Q: What does r2SCAN give for Ta substituting for Si at the Σ11 (113)[1-10] symmetric tilt grain boundary in fluorite NiSi2 (most stable site, one solute atom per 0.72 nm²)?
A: The shortest Ta-Si distance from the solute is 2.47 Å, the shortest Ta-Ni distance from the solute is 2.52 Å, the Bader partial charge of the Ta impurity atom is 1.31 e and the Voronoi volume of the Ta solute is 15.3 Å³.